First-principles data

With DFT-LDA, we obtain for a two-dimensional (2D) nanosheet of GeGaSbTe4 (remark: doubtful) a work function of 5.24 eV.